Within binary-encounter-Bethe (BEB) theory on Hartree-Fock orbitals with an ωB97M-V threshold, gaseous CrCp (name: (cyclopentadienyl)chromium) (remark: not checked against measurements) is found to have a total electron-impact ionization cross section at 8 eV of 0.427 Å².

Within r2SCAN meta-GGA, interstitial F near the interface of Si4O5N2 on Si(001) (0.6 Å into the amorphous Si4O5N2 from interface 2, bonded to 1 Si at charge +1, bonded to 1 Si at charge -1) (remark: one site in one model; shallow levels aren't counted; includes a wider rearrangement of the stack; its rebonding leaves an atom further out short of a bond) is found to have a ground-state charge state in the p-type limit (EF at the Si VBM) of 1 e and an equilibrium charge state at EF = EC in Si of 0.00 e.

O2 on Ge(100)-(2×1) where every dimer carries one SH on one atom and one H on the other, the SH always on the same side of the row (coverage 0.78 per nm², reacted: 2 of its O on 1 Ge, inserted into a surface bond, and in the surface 1 Ge-Ge bond opened) was studied in RPBE-D3//r2SCAN+rVV10 (remark: not checked against measurements; other products may be lower), where its E_ads for reactive adsorption from the gas phase (negative if exothermic) equals -1.11 eV.

Within r2SCAN meta-GGA, cubic rocksalt (B1) AlN with beryllium and germanium substituting 4.17% and 4.17% of the cations, respectively (stress-free, one quasi-random Al44Be2Ge2N48 cell) (remark: the same calculation in HSE06 missed its lab check) is found to have a theoretical VBM–CBM gap (counting any defect levels) of 3.71 eV.

Within r2SCAN+rVV10//rev-vdW-DF2, the reaction SiH* → H* + Si* on Si-terminated Mo3Si(110) precovered with 8.9 C per nm² (1.35 nm² cell) (remark: the same calculation in rev-vdW-DF2 missed its lab check on clean surfaces' barriers; the barrier may be far too high, as the path may not begin at the reactant's lowest pose; the surface itself rearranges; the layer rearranges into a higher form than its reference, and a lower one may exist; may include a further rebuilding of the surface) is found to have a transition-state energy relative to that on the clean surface, both referenced to the gas phase of 1.24 eV.

Within r2SCAN meta-GGA, an extra Ni atom in borosilicate glass with four B to 15 Si (charge +1, mean over cells) (remark: the glass is a bond-switching model) is found to have a Bader charge on the nickel (Ni) atom at the migration transition state of 0.81 e, a total magnetisation at the diffusion saddle point of 1 μ_B, a dNN(Ni) at the migration transition state of 2.07 Å and a strain energy of the glass at the transition state of migration of 0.82 eV.

Within r2SCAN meta-GGA, an O atom (bonded to 3 In and 1 Zn; 3.85 Å from the defect) at an O vacancy with one H 2.1 Å away (charge -1; as H on metal; the missing O was bonded to 2 In and 1 Ga; the metals nearest to the vacant site are Ga at 1.5 Å, In at 1.7 Å, In at 2.3 Å, Ga at 3.8 Å and In at 3.9 Å) in amorphous indium gallium zinc oxide with an atomic ratio of In:Ga:Zn = 2:1:1 (remark: such values missed their lab check; a learned potential made the glass; metals trap two of the electrons, and in HSE06 such forms are almost never as stable as charge +1) is found to have a nuclear quadrupole coupling constant C_Q of ¹⁷O of -1.80 MHz and an EFG tensor asymmetry of 0.14.

Al(CH3)3 adsorbed on Al/Ir-terminated IrAl(110) precovered with 9.8 F per nm² (1.02 nm² cell) was studied in optB88-vdW//rev-vdW-DF2 (remark: the same calculation in rev-vdW-DF2 missed its lab check on clean surfaces; the surface itself rearranges; the layer rearranges into a higher form than its reference, and a lower one may exist; an adsorbed state may be short-lived; it may split as it lands; the layer has a lower arrangement that the search missed; the search may have missed a lower arrangement of the layer; may include a further rebuilding of the surface), where its adsorption energy E_ads (negative = bound) equals -2.39 eV.

Within transition-state theory with Eckart tunneling on PW6B95-D3(BJ)//ωB97X-D3(BJ) (ωB97X-V for some structures), the gas-phase proton-transfer reaction WCl6 + CH3CH2OH → W(CH3CH2O)Cl5 + HCl (remark: the same calculation in ωB97M-V missed its lab check on rates; part of the path wasn't followed, so the barrier may be higher) is found to have a log₁₀ of the rate coefficient in cm³ molecule⁻¹ s⁻¹ at 100 °C in the high-pressure limit of -23.7, a log₁₀ of the rate coefficient in cm³ molecule⁻¹ s⁻¹ at 200 °C in the high-pressure limit of -21.7, a log₁₀ of the rate coefficient in cm³ molecule⁻¹ s⁻¹ at 300 °C in the high-pressure limit of -20.4 and a log₁₀ of the rate coefficient in cm³ molecule⁻¹ s⁻¹ at 400 °C in the high-pressure limit of -19.4.

The ligand transfer F* + SiH2Cl2 → Cl* + SiH2FCl, which hands Cl to a top Al atom (originally bonded to 3 O and 3 F) on fluorine-passivated α-Al2O3(0001) with 15.3 fluorine atoms per nm² (1.37 nm² cell) was studied in transition-state theory on r2SCAN+rVV10 (remark: this method missed its lab check on barriers; a surface atom is also pulled from its site), where its common logarithm of the reaction frequency per free site in s⁻¹ at 150 °C, gas supplied at 1 Torr equals -32.5, its common logarithm of the reaction frequency per free site in s⁻¹ at 250 °C, gas supplied at 1 Torr equals -26.0, its common logarithm of the reaction frequency per free site in s⁻¹ at 350 °C, gas supplied at 1 Torr equals -21.5, its base-10 logarithm of the forward rate constant in s⁻¹ at 150 °C, with the adsorbed state as the initial state equals -24.2, its base-10 logarithm of the forward rate constant in s⁻¹ at 250 °C, with the adsorbed state as the initial state equals -17.3 and its base-10 logarithm of the forward rate constant in s⁻¹ at 350 °C, with the adsorbed state as the initial state equals -12.6.

GaAs:Ca (F-43m, N_Ca = 6.9×10²⁰ cm⁻³, 3.12% of Ga sites) (periodic array of neutral dopants, at the undoped r2SCAN lattice) was studied in r2SCAN meta-GGA (remark: not checked against measurements), where its spin–orbit coupling (SOC) contribution to the depth of EF below the valence band top for the pure host with rigid bands at the same hole density equals 0.097 eV.

a single GaS sheet placed on a single polar sheet of CuInP2S6 (√3×√3 on 1×1 cells, rotated by 30°, the polar layer strained to fit, the polar layer's dipole towards GaS, which lies on its side with the Cu) was studied in optB86b-vdW (remark: not checked against measurements; this method probably binds layers somewhat too strongly), where its interlayer binding energy per unit area equals 20.52 meV/Å².

Al substituting for Ga next to Ca substituting for Ga in monoclinic Ga2O3 (charge +1, spin 1, on the Ga site with 6 O at a mean 2.00 Å and the Ga site with 6 O at a mean 2.00 Å, about C1 symmetry, nucleus: Ga with 4 O at 1.80 to 1.90 Å, 1.9 Å from the atom with the most spin) was studied in HSE06 hybrid DFT, where its e²qQ/h for ⁶⁹Ga equals 35.4 MHz, its asymmetry parameter of the electric-field-gradient (EFG) tensor equals 0.34, its integrated spin magnetization in the atom's Voronoi volume equals -0.005 electrons, its s-projected spin magnetization within the atom's PAW sphere equals -0.004 electrons, its p-projected spin magnetization within the atom's PAW sphere equals -0.009 electrons and its d-orbital spin population in the atom's PAW sphere equals 0.006 electrons.

The band of the Ge-H stretch of GeH bonded to three Si (one mode per cell) at the reacting site before the step Br* + H* → HBr(g) (at neighbouring atoms of two dimers in one row (Ge-Br and Ge-H)) on Si(001)-(2×1):H surface (termination intact outside the sites involved) (2.4 nm² cell) was studied in DFT (PBEsol) (remark: not checked against measurements), where its infrared band strength per cell for out-of-plane polarisation equals 14 km/mol.

Within transition-state theory on RPBE with r2SCAN+rVV10's prefactor, a lone W adatom on an Mo-doped W(110) surface (1/4 of top-layer sites substituted) (remark: not checked against measurements; the added element's arrangement is assumed) is found to have an adatom hop rate per path along the easy diffusion direction at 25 °C of 0.00088 s⁻¹, an adatom hop rate per path along the easy diffusion direction at 100 °C of 1.0 s⁻¹, an adatom hop rate per path along the easy diffusion direction at 250 °C of 3300 s⁻¹ and an adatom hop rate per path along the easy diffusion direction at 400 °C of 290000 s⁻¹.

A Zn atom (bonded to 4 O; 2.48 Å from the defect) at interstitial H (charge +1; as a hydroxyl; nearest metals Zn at 2.5 Å, Zn at 2.5 Å, Zn at 2.7 Å, Zn at 2.7 Å and In at 2.8 Å) in amorphous ternary oxide containing indium and zinc in a mole ratio of 1 to 2 was studied in HSE06 on r2SCAN geometries (remark: such values missed their lab check; a learned potential made the glass), where its ⁶⁷Zn quadrupolar coupling constant C_Q equals 19.4 MHz.

the fourth intermediate in the aqueous cleavage of the Si-N bond of SiF2-NH in the ring SiF2NH(SiH2NH)2 (a cluster model of silicon nitride) by water (helped by H3PO4) (3 further explicit waters, etchant at 1 mol/L, associative path; at this point: adduct) was studied in ωB97M-V/SMD//B3LYP-D4, where its bond order (Wiberg) of the Si–N linkage to the departing fragment equals 0.45, its IAO charge on the central Si atom equals 1.85 e and its IAO-derived partial atomic charge on the N being displaced equals -0.95 e.

a 3-layer stack of α-In2Se3-type Ga2Se3 (fourfold side down) in AbBcA BcCaB CaAbC stacking (sites lettered from the bottom, anions in capitals) was studied in r2SCAN+rVV10, where its lattice constant a (taken from the isolated layer and kept fixed) equals 3.776 Å.

Within CCSD(T)//ωB97X-D3(BJ), the gas-phase dissociative ionization e⁻ + YEt2(OH) → YEt(OH) + C2H5⁺ + 2 e⁻ (remark: not checked against measurements) is found to have a reaction threshold energy from thermochemistry at 0 K of 10.82 eV.

Rh migration by the vacancy mechanism in WC (P-6m2) (on C's site, paired with a vacancy of C) was studied in r2SCAN meta-GGA, where its Bader charge on Rh in the most stable configuration equals -0.64 e, its magnetic moment of the rhodium atom in the minimum-energy configuration equals 0 μ_B, its relaxation volume in the lowest-energy state equals 11.2 Å3, its closest Rh-W contact in the lowest-energy structure equals 2.36 Å and its closest Rh-C contact in the lowest-energy structure equals 2.41 Å.

the aqueous cleavage of the Ge-Si bond of Ge(SiH3)(OH)2-SiH3 (a cluster model of SiGe) by HF with acetic acid (3 further explicit waters, etchant at 1 mol/L, its parts already together, associative path) was studied in r2SCAN-D4/SMD//B3LYP-D4 (remark: this method missed its lab check), where its G_rel of the reactant complex (RC) at 25 °C, with the infinitely separated reactants set to zero equals 9.1 kJ mol⁻¹.

Within r2SCAN+rVV10, SF6 adsorbed on bare Si0.5Ge0.5(100), with buckled dimers (p(2×2)) (coverage 0.82 per nm², intact) (remark: one random arrangement of the alloy; at best metastable, as a reacted form is lower in r2SCAN+rVV10) is found to have a min. nonbonded d(F···Si), F in adsorbate, Si in surface of 3.28 Å and a largest change in d(S–F) from the free to the adsorbed molecule of 0.007 Å.

the 2nd intermediate of HF2⁻ with NH4⁺ cleaving the Si–O bond of Si(OSiH3)2(OH)–OH (cluster model, SiO2) in aqueous solution (3 further explicit waters, etchant at 1 mol/L, its parts already together, associative path; at this point: adduct) was studied in B3LYP-D4/C-PCM, where its Si–O(leaving group) distance equals 1.662 Å, its length of the new Si-F bond equals 1.721 Å and its angle of the new bond relative to the bond to the leaving group equals 92 degrees.

An O atom (of a hydroxyl; neighbours In at 2.23 Å (which has 6 O), In at 2.26 Å (6 O), In at 2.48 Å (6 O); H at 0.977 Å; 0.98 Å from the defect) at interstitial H (charge -1; as a hydroxyl; nearest metals In at 2.4 Å, In at 2.7 Å, In at 2.8 Å, Ga at 2.9 Å and In at 3.4 Å) in amorphous indium gallium zinc oxide with an atomic ratio of In:Ga:Zn = 10:1:1 was studied in r2SCAN ΔSCF (remark: a learned potential made the glass; the structure isn't a minimum in HSE06; it may ionize in a larger cell; metals trap two of the electrons, and in HSE06 such forms are almost never as stable as charge +1; includes a lasting rearrangement of the glass; without the cell's charged background, about 0.2 eV higher per unit of positive charge), where its O 1s core-level shift (CLS) from the mean O binding energy in the pristine film equals 1.54 eV.